tin lead sulfide SnPbS$_{2}$ (space group P4/mmm, no. 123) by DFT (PBE) (remark: doubtful: it includes the strain energy of another functional's geometry) => energy of mixing ΔE$_{mix}$ (reference states: PbS and SnS, both in space group Fm$\bar{3}$m) 8.058 meV per atom